1. trigonal N3ScY2 (P-3m1): r²SCAN calculated density 5.40 g cm⁻³, energy relative to competing phases 52 meV/atom, atomization energy per atom 6.42 eV/atom
2. YNi2Ga (Pnma): r²SCAN+rVV10 calculated density 7.30 g cm⁻³, energy relative to competing phases 50 meV/atom, atomization energy per atom 4.81 eV/atom, density of states at the Fermi level 0.66 per eV per atom
3. Bi3AuSe2 (P-3m1): r²SCAN calculated density 9.55 g cm⁻³, energy relative to competing phases 26 meV/atom, atomization energy per atom 2.77 eV/atom, density of states at the Fermi level 0.37 per eV per atom
4. orthorhombic Co17FeNd2Si8 (Fmmm): r²SCAN calculated density 7.54 g cm⁻³, energy relative to competing phases 31 meV/atom, density of states at the Fermi level 0.34 per eV per atom
5. tetragonal Nb54S (P4/mmm), no spin: r²SCAN calculated density 8.44 g cm⁻³, atomization energy per atom 6.39 eV/atom, density of states at the Fermi level 1.261 per eV per atom
6. cubic Al16Hf6Rh7 (Fm-3m): r²SCAN calculated density 8.10 g cm⁻³, energy relative to competing phases -25 meV/atom, atomization energy per atom 5.47 eV/atom, density of states at the Fermi level 0.55 per eV per atom
7. rhombohedral boron subphosphide (B6P) (R-3m): r²SCAN calculated density 2.61 g cm⁻³, energy relative to competing phases -187 meV/atom, atomization energy per atom 6.12 eV/atom [lab value: density 2.6 g/cm³ (rhombohedral)]
8. cubic Ba6Na2Ni (Fm-3m): r²SCAN calculated density 3.18 g cm⁻³, energy relative to competing phases 22 meV/atom, atomization energy per atom 2.11 eV/atom, density of states at the Fermi level 0.80 per eV per atom
9. trigonal O6SrTeZr (P312): r²SCAN+rVV10 calculated density 5.06 g cm⁻³, energy relative to competing phases 33 meV/atom, atomization energy per atom 5.64 eV/atom
10. orthorhombic Rh2Sb (Pnma): r²SCAN calculated density 11.26 g cm⁻³, energy relative to competing phases 6 meV/atom, atomization energy per atom 4.82 eV/atom, density of states at the Fermi level 0.61 per eV per atom
11. monoclinic silicon(IV) sulfide (SiS2) (P21/c): rev-vdW-DF2 calculated density 2.24 g cm⁻³, energy relative to competing phases -412 meV/atom [lab value: SiS2 (Ibam): density 2020 kg/m³ (298 K)]
12. MgZnGe (Pnma): r²SCAN+rVV10 calculated density 5.15 g cm⁻³, energy relative to competing phases 29 meV/atom, atomization energy per atom 2.66 eV/atom, density of states at the Fermi level 0.18 per eV per atom
13. tetragonal SbZr2 (I4/mmm): r²SCAN calculated density 7.42 g cm⁻³, energy relative to competing phases -26 meV/atom, atomization energy per atom 5.39 eV/atom, density of states at the Fermi level 0.64 per eV per atom
14. monoclinic CuO4Ru (P21/c): r²SCAN calculated density 6.26 g cm⁻³, energy relative to competing phases 36 meV/atom, atomization energy per atom 4.44 eV/atom, density of states at the Fermi level 0.55 per eV per atom
15. Ag2BeGeSe4 (I-4): r²SCAN+rVV10 calculated density 5.61 g cm⁻³, energy relative to competing phases 11 meV/atom, atomization energy per atom 3.52 eV/atom
16. monoclinic DySe3Tl3 (P21/m): r²SCAN calculated density 7.35 g cm⁻³, energy relative to competing phases -3 meV/atom